Calculated properties

Crystal	Space group	System	Functional	E_strain [meV per atom]	⟨σ_∥⟩ (tension positive) [GPa]
In5NP2As2	R3m, #160	biaxial ε_∥ = -2.4%, (0001) plane	GGA-PBEsol	11.26	-3.216